First-principles data

According to r2SCAN, RbNaSiO$_{3}$ in Pna2$_{1}$, #33 has an ε$_{inf}$ of 2.55, a lowest zone-center optical phonon frequency of 61 cm⁻¹, a highest Γ-point phonon frequency including LO–TO splitting of 1086 cm⁻¹ and a mean polar phonon frequency of 148 cm⁻¹.
According to r2SCAN, glaserite-type K$_{3}$TmV$_{2}$O$_{8}$ has an ε$_{inf}$ of 3.17, a wavenumber of the softest optical phonon of 34 cm⁻¹, a highest Γ-point phonon frequency including LO–TO splitting of 1011 cm⁻¹ and a spectral width with ε′ < 0 between 770 and 1250 cm⁻¹ of 46 cm⁻¹.
According to r2SCAN, GeAsSe in Pnna, #52 has an ε$_{inf}$ of 8.72.
According to r2SCAN, β-alumina-type CuAl$_{11}$O$_{17}$ has an ε$_{inf}$ of 2.90, a wavenumber of the softest optical phonon of 39 cm⁻¹, a highest Γ-point phonon frequency including LO–TO splitting of 1231 cm⁻¹ and an inverse effective dielectric constant (1/ε$_{∞}$ − 1/ε_0) of 0.251.
According to r2SCAN, CsTaWO$_{6}$ in Cm, #8 has an ε$_{inf}$ of 4.16, a wavenumber of the softest optical phonon of 57 cm⁻¹, a highest Γ-point phonon frequency including LO–TO splitting of 1013 cm⁻¹ and a spectral width with ε′ < 0 between 770 and 1250 cm⁻¹ of 47 cm⁻¹.
At the r2SCAN level, LiScS$_{2}$ in R$\bar{3}$m, #166 shows an ε$_{inf}$ of 6.16, a wavenumber of the softest optical phonon of 180 cm⁻¹, a highest Γ-point phonon frequency including LO–TO splitting of 404 cm⁻¹, a largest principal refractive index of 2.59 and a max. principal BEC of Sc of 4.31 e.
According to r2SCAN, NaLuF$_{4}$ (sodium lutetium tetrafluoride) in P2$_{1}$/c, #14 has an ε$_{inf}$ of 2.01, a lowest zone-center optical phonon frequency of 48 cm⁻¹ and a highest Γ-point phonon frequency including LO–TO splitting of 540 cm⁻¹.
According to r2SCAN, ZrTiO$_{4}$ (zirconium titanate) in Cmm2, #35 has an ε$_{inf}$ of 5.30, a lowest zone-center optical phonon frequency of 125 cm⁻¹ and a highest Γ-point phonon frequency including LO–TO splitting of 831 cm⁻¹.
According to r2SCAN, CsGaTe2 in I4/mcm has an ε$_{inf}$ of 6.05.
According to r2SCAN, 2H-BaNiO3 in P63/mmc has an ε$_{inf}$ of 5.56, a lowest zone-center optical phonon frequency of 32 cm⁻¹ and a highest Γ-point phonon frequency including LO–TO splitting of 660 cm⁻¹.
According to HSE06, KSeO$_{2}$F (potassium fluoroselenite) in P2$_{1}$/m, #11 has an ε$_{inf}$ of 2.24, a lowest zone-center optical phonon frequency of 44 cm⁻¹ and a highest Γ-point phonon frequency including LO–TO splitting of 951 cm⁻¹.
According to r2SCAN, Ba$_{2}$SrBr$_{6}$ in I4/mmm, #139 has an ε$_{inf}$ of 3.13.
At the r2SCAN level, tetragonal zircon bismuth orthovanadate in I4$_{1}$/amd, #141 shows an ε$_{inf}$ of 5.34, a wavenumber of the softest optical phonon of 65 cm⁻¹ and a highest Γ-point phonon frequency including LO–TO splitting of 928 cm⁻¹.
At the r2SCAN level, CsKCl$_{2}$F$_{2}$ in I4mm, #107 shows an ε$_{inf}$ of 2.50, a lowest zone-center optical phonon frequency of 45 cm⁻¹, a highest Γ-point phonon frequency including LO–TO splitting of 443 cm⁻¹, a frequency of the softest polar mode of 74 cm⁻¹ and a birefringence in the static limit of 0.70.
According to r2SCAN, PbAl$_{2}$O$_{4}$ (lead aluminate) in Ama2, #40 has an ε$_{inf}$ of 3.46, a lowest zone-center optical phonon frequency of 52 cm⁻¹ and a highest Γ-point phonon frequency including LO–TO splitting of 949 cm⁻¹.
According to r2SCAN, PdPtP$_{4}$ in P2$_{1}$/c, #14 has an ε$_{inf}$ of 21.75.
At the r2SCAN level, NaPF$_{6}$ (sodium hexafluorophosphate) in Fm$\bar{3}$m, #225 shows an ε$_{inf}$ of 1.66.
According to r2SCAN, Be2TiO4 in P21212 has an ε$_{inf}$ of 4.51, a lowest zone-center optical phonon frequency of 175 cm⁻¹ and a highest Γ-point phonon frequency including LO–TO splitting of 1061 cm⁻¹.
According to HSE06, Hg$_{2}$Ge$_{2}$O$_{5}$ in C2/m, #12 has an ε$_{inf}$ of 3.95, a lowest zone-center optical phonon frequency of 35 cm⁻¹ and a highest Γ-point phonon frequency including LO–TO splitting of 953 cm⁻¹.
At the r2SCAN level, CsCuBr$_{2}$ in I$\bar{4}$m2, #119 shows an ε$_{inf}$ of 3.75.
According to r2SCAN, RbLiCrO$_{4}$ in P31c, #159 has an ε$_{inf}$ of 2.69, a wavenumber of the softest optical phonon of 52 cm⁻¹, a highest Γ-point phonon frequency including LO–TO splitting of 993 cm⁻¹ and a frequency ω for in-phase motion of lithium and its periodic copies of 425 cm⁻¹.
According to r2SCAN, NaBe$_{4}$AlP$_{4}$ in I$\bar{4}$m2, #119 has an ε$_{inf}$ of 7.89.
According to r2SCAN, CsBaSb in Pnma, #62 has an ε$_{inf}$ of 6.37.
At the r2SCAN level, K$_{2}$Ti$_{2}$O$_{5}$ (potassium dititanate) in C2/m, #12 shows an ε$_{inf}$ of 3.34, a lowest zone-center optical phonon frequency of -4 cm⁻¹ and a highest Γ-point phonon frequency including LO–TO splitting of 937 cm⁻¹.
According to r2SCAN, Na$_{2}$PtBr$_{6}$ (disodium hexabromoplatinate) in P2$_{1}$/c, #14 has an ε$_{inf}$ of 4.53.
At the r2SCAN level, Hg$_{2}$P$_{3}$Cl in C2/c, #15 shows an ε$_{inf}$ of 10.01.
According to r2SCAN, Ba2InNbO6 in Fm-3m has an ε$_{inf}$ of 4.53, a lowest zone-center optical phonon frequency of 65 cm⁻¹, a highest Γ-point phonon frequency including LO–TO splitting of 797 cm⁻¹ and a mean polar phonon frequency of 160 cm⁻¹.
At the r2SCAN level, NaBO2 in P21/c shows an ε$_{inf}$ of 2.15, a wavenumber of the softest optical phonon of 28 cm⁻¹, a highest Γ-point phonon frequency including LO–TO splitting of 1559 cm⁻¹ and an inverse effective dielectric constant (1/ε$_{∞}$ − 1/ε_0) of 0.216.
At the r2SCAN level, monoclinic InGaO$_{3}$ in C2/m, #12 shows an ε$_{inf}$ of 3.86.
According to r2SCAN, K$_{2}$Ta$_{2}$NiAs$_{4}$ in C222, #21 has an ε$_{inf}$ of 12.49.
At the r2SCAN level, Li$_{2}$ThN$_{2}$ in P$\bar{3}$m1, #164 shows an ε$_{inf}$ of 6.21, a lowest zone-center optical phonon frequency of 217 cm⁻¹, a highest Γ-point phonon frequency including LO–TO splitting of 669 cm⁻¹, a frequency of the softest polar mode of 217 cm⁻¹ and a birefringence in the static limit of 2.07.
At the r2SCAN level, TlLaS$_{2}$ in R$\bar{3}$m, #166 shows an ε$_{inf}$ of 6.37.